DFT results

Q: What does PET-OMat-S (machine-learned potential) give for ZnMg2BN3 (P6_3/mmc, No. 194)?
A: The arithmetic mean of the Voigt and Reuss shear moduli is 42.24 GPa, the E_Hill is 112.2 GPa, the stiffness matrix element C11 is 178.0 GPa, the stiffness matrix element C12 is 88.70 GPa, the stiffness matrix element C13 is 52.31 GPa and the stiffness matrix element C33 is 241.5 GPa.

Task: estimate the HSE result for Ba2YInAg2S2Se4 (C2/m).
Answer: mean atomic volume 26 Å³ per atom

Task: estimate the optPBE-vdW result for SnRhTiLi (F-43m, No. 216).
Answer: mean atomic volume 16 Å³ per atom

Q: What does r²SCAN+rVV10 give for HRhS2 (Pmn2_1, No. 31) (-0.8% biaxial strain in the (010) plane)?
A: The E_strain is 1.220 meV/atom and the average of the two in-plane principal stresses (tension taken as positive) is -1.515 GPa.

Q: What does HSE give for Hf6MnAsP (P-6) (spins ferromagnetic) (remark: doubtful)?
A: The highest spin moment of any atom is 2.907 Bohr magnetons.

Task: estimate the LAK result for Cd2Pd4Mg3 (P-3m1, No. 164) (on the lattice of Mg3Pd4In2).
Answer: calculated band-gap energy 0.0 eV

Task: estimate the r²SCAN+D3(BJ) result for Ta2PdSe6 (C2/m, No. 12).
Answer: density of states within about 0.2 eV of the Fermi energy 0.476 states/eV per atom

Q: What does LDA give for InAl2P2Bi (Imm2, No. 44)?
A: The mean atomic volume is 25 Å³ per atom.